Calculated properties

| Crystal | Symmetry | Case | Functional | Result |
|---|---|---|---|---|
| AgZn2InS4 | I-4 | carriers: electrons | PBEsol, with HSE06's band energies | μ_n from full matrix elements, maximum over axes 510 cm² V⁻¹ s⁻¹; basal-plane electron mobility (tetragonal, trigonal or hexagonal crystal) 500 cm² V⁻¹ s⁻¹; c-axis electron mobility (tetragonal, trigonal or hexagonal) 480 cm² V⁻¹ s⁻¹; n-type weighted mobility μ_n(m_d*/m_0)^(3/2) 40 cm² V⁻¹ s⁻¹; momentum relaxation time τ_m of electrons 56 fs; abs(S) at n_e = 10¹⁸ cm⁻³ (same model) 240 uV/K |
| ordered Mg0.5Cd0.5Se | No. 33 | carriers: electrons | PBEsol, with HSE06's band energies | μ_n from full matrix elements, maximum over axes 350 cm² V⁻¹ s⁻¹; n-type weighted mobility μ_n(m_d*/m_0)^(3/2) 26 cm² V⁻¹ s⁻¹; momentum relaxation time τ_m of electrons 37 fs; abs(S) at n_e = 10¹⁸ cm⁻³ (same model) 250 uV/K; relative contribution of acoustic phonons to the resistivity for conduction electrons, to the nearest 5 per cent 5 %; DOS effective mass m*_d of electrons with HSE06 band energies 0.18 m_e |
| MgGa2SnN4 | No. 31 | carriers: electrons | PBEsol, with HSE06's band energies | μ_n from full matrix elements, maximum over axes 1400 cm² V⁻¹ s⁻¹; n-type weighted mobility μ_n(m_d*/m_0)^(3/2) 110 cm² V⁻¹ s⁻¹; momentum relaxation time τ_m of electrons 150 fs; abs(S) at n_e = 10¹⁸ cm⁻³ (same model) 250 uV/K; relative contribution of acoustic phonons to the resistivity for conduction electrons, to the nearest 5 per cent 25 %; DOS effective mass m*_d of electrons with HSE06 band energies 0.20 m_e |
| ordered Mg0.75Cd0.25O | No. 65 | carriers: electrons | PBEsol, with HSE06's band energies | μ_n from full matrix elements, maximum over axes 240 cm² V⁻¹ s⁻¹; n-type weighted mobility μ_n(m_d*/m_0)^(3/2) 39 cm² V⁻¹ s⁻¹; momentum relaxation time τ_m of electrons 41 fs; abs(S) at n_e = 10¹⁸ cm⁻³ (same model) 290 uV/K; relative contribution of acoustic phonons to the resistivity for conduction electrons, to the nearest 5 per cent 0.00 %; DOS effective mass m*_d of electrons with HSE06 band energies 0.31 m_e |
| Al5As3Se3 | Cm | carriers: both | PBEsol, with HSE06's band energies | μ_n from full matrix elements, maximum over axes 320 cm² V⁻¹ s⁻¹; n-type weighted mobility μ_n(m_d*/m_0)^(3/2) 77 cm² V⁻¹ s⁻¹; momentum relaxation time τ_m of electrons 54 fs; abs(S) at n_e = 10¹⁸ cm⁻³ (same model) 370 uV/K; DOS effective mass m*_d of electrons with HSE06 band energies 0.46 m_e; μ(m*_DOS/m_0)^(3/2) for holes 43 cm² V⁻¹ s⁻¹ |